Computed values

r2SCAN+U predicts that InCu2AgF8 [I-4] has a formation energy from the elements of -2.00 eV/atom. r2SCAN meta-GGA gives Al2V3TiC2 [P3m1] (remark: metallic, and in good metals electrons carry most of the heat) a B/G of 1.28, a longitudinal sound velocity of 8.70 km s⁻¹, a transverse wave speed cT of 5.38 km s⁻¹, a Debye sound velocity vD of 5.93 km s⁻¹, a θD of 766 K and a minimum lattice thermal conductivity of 2.0 W/mK. r2SCAN meta-GGA predicts that Ag3In2Ga [Cmcm] has a main component Vzz of the EFG tensor at In of -8.42 ×10²¹ V/m², a ηQ(In) of 0.25, a magnitude of CQ(In) of 157 MHz, a highest-frequency In NQR line of 26.1 MHz, a main component Vzz of the EFG tensor at Ga of -6.70 ×10²¹ V/m² and a ηQ(Ga) of 0.34. r2SCAN+rVV10 predicts that C3H6S4 [P2_1/c] has a band gap pressure coefficient of -116 meV/GPa, a calculated band-gap deformation potential dE_g/d ln V of 1.66 eV, a calculated dE_g^dir/d ln V of 1.55 eV and a modulus of hydrostatic compression of 14.3 GPa. HSE06 hybrid DFT predicts that DyGdSe2I2 [Pmm2] (remark: 4f levels left out) has a calculated direct band gap of 3.05 eV and a bandgap calculated with spin–orbit coupling (SOC) of 2.72 eV. r2SCAN meta-GGA gives Mn2Fe2Ni2GaAl [P-4m2] a shear modulus μ of 80.9 GPa, a tensile modulus of 206 GPa, a lateral contraction ratio ν of 0.27, a calculated density of 7.53 g/cm^3, a modulus of hydrostatic compression of 153 GPa and a universal elastic anisotropy (AU) of 1.6. r2SCAN meta-GGA predicts that AgCu6Pd [P4/mmm] has a formation energy from the elements of -0.01 eV/atom. r2SCAN meta-GGA gives AgBa4F10 [R-3m] a magnetic moment per atom of 0.07 μ_B/atom.